First-principles data

According to r2SCAN+rVV10, a full inhibitor layer of hexafluoroacetylacetone (enol) (bound by Hhfac + OH* → C5HO2F6* + H2O) on a-SiO2 with an OH site density of 4.1 sites/nm² (1.45 nm² cell, 2.8 molecules per nm²) (remark: this method missed its lab check on layers' densities and losses; one patch of a glass that a learned potential made; the full layer is unfavourable at 200 °C and 100 Pa; the slab has a lower form; this layer may not form) has a reaction energy per molecule, averaged over the layer of 0.23 eV and a re-adsorption reaction energy of the least strongly bound molecule of 0.46 eV.
At the RPBE//r2SCAN+rVV10 level, a full inhibitor layer of butyltrihydroxysilane (bound by Si(nBu)(OH)3 → SiC4H11O3* + ½ H2) on TiN (100), bare (1.78 nm² cell, 5.6 molecules per nm²) (remark: r2SCAN+rVV10 missed its lab check on layers' densities and losses; its electronic state is in doubt) shows a reaction energy per molecule, averaged over the layer of -0.50 eV and a re-adsorption reaction energy of the least strongly bound molecule of 1.14 eV.
According to rev-vdW-DF2//r2SCAN+rVV10, a full inhibitor layer of (dimethylamino)trimethylsilane (bound by SiMe3(NMe2) + H* → SiC3H9* + C2H7N) on β-Si3N4(0001) with 6.0 OH and 6.0 NH per nm² (1.50 nm² cell, 2.0 molecules per nm²) (remark: r2SCAN+rVV10 missed its lab check on layers' densities and losses; the slab has a lower form) has a reaction energy per molecule, averaged over the layer of -0.97 eV and a re-adsorption reaction energy of the least strongly bound molecule of -1.13 eV.
At the rev-vdW-DF2//r2SCAN+rVV10 level, a full inhibitor layer of trimethoxy(phenyl)silane (bound by SiPh(OMe)3 + H* → SiC8H11O2* + CH4O) on a-HfO2 with an OH site density of 6.7 sites/nm² (1.19 nm² cell, 2.5 molecules per nm²) (remark: r2SCAN+rVV10 missed its lab check on layers' densities and losses; one patch of a glass that a learned potential made; sensitive to the site) shows a reaction energy per molecule, averaged over the layer of -0.73 eV and a re-adsorption reaction energy of the least strongly bound molecule of -0.61 eV.